compound	symmetry	case	functional	remark	result
BaAg12	C2/m	neutral Ag interstitial, 26-atom cell	GGA-PBEsol	-	DOS within ~0.4 eV of E_F 0.283 states/eV per atom
CaAg2Ge2	I4/mmm	neutral Ag vacancy, 25-atom cell	AM05	-	DOS within ~0.4 eV of E_F 0.364 states/eV per atom
Pt4Pd7Ni	P-3m1	Co substituting for Pd (site 3 of 4), 3.57% Co	GGA-PBEsol	doubtful	DOS within ~0.4 eV of E_F 1.547 states/eV per atom; M_tot per cell 8.664 μ_B; maximum atom-resolved spin moment 2.079 μ_B
antiperovskite Yb3PbO	-	Sc-on-Yb substitution, 16.7% Sc	OFR2	-	DOS within ~0.4 eV of E_F 0.466 states/eV per atom